{"formula": "phenacite-type germanium(IV) nitride", "case": "boron dopant on a germanium site, 1-in-12 replacement", "xc": "PBEsol", "remark": "doubtful", "net spin moment of the cell [μB]": 0.307, "largest spin moment on one atom [μB]": 0.093}
{"formula": "ordered Sb2S0.5SeTe1.5", "case": "bromine dopant on a selenium site (6-fold site) in a sheet, 1-in-4 replacement", "xc": "LDA", "remark": "doubtful", "net spin moment of the cell [μB]": 0.333, "largest spin moment on one atom [μB]": 0.056}
{"formula": "HfSiO4", "sg": "I41/amd", "case": "Sb substituting for Si, 1 in 8", "xc": "PBE", "net spin moment of the cell [μB]": 1, "largest spin moment on one atom [μB]": 0.133}
{"formula": "Cu2InLaO4", "sg": "C2/m", "case": "nitrogen dopant on an oxygen site (2-fold site), 12.5% N-doped, at a (001) biaxial strain of +2% (ordered structure's axes)", "xc": "PBE", "net spin moment of the cell [μB]": 1, "largest spin moment on one atom [μB]": 0.308}
{"formula": "willemite-II silicon nitride", "case": "neutral vacancy on the nitrogen sublattice, periodic cell with 28 atoms", "xc": "r2SCAN+rVV10", "net spin moment of the cell [μB]": 1, "largest spin moment on one atom [μB]": 0.102}
{"formula": "InTe (indium monotelluride)", "sg": "P6_3/mmc", "case": "arsenic dopant on a tellurium site, x_As = 6.25%", "xc": "PBE+D3(BJ)", "remark": "doubtful: the moment doesn't fit the electron count, so bands are partly filled on this k-mesh", "net spin moment of the cell [μB]": 0.534, "largest spin moment on one atom [μB]": 0.033}
{"formula": "ordered Hf0.25Zr0.75O2", "sg": "Pmm2", "case": "tantalum dopant on a zirconium site (site 2 of 2), 1-in-6 replacement", "xc": "PBE", "remark": "doubtful: the moment doesn't fit the electron count, so bands are partly filled on this k-mesh", "net spin moment of the cell [μB]": 0.884, "largest spin moment on one atom [μB]": 0.306}
{"formula": "thortveitite-type yttrium pyrosilicate", "case": "gallium dopant on a silicon site, x_Ga = 25%", "xc": "PBE", "net spin moment of the cell [μB]": 0.999, "largest spin moment on one atom [μB]": 0.223}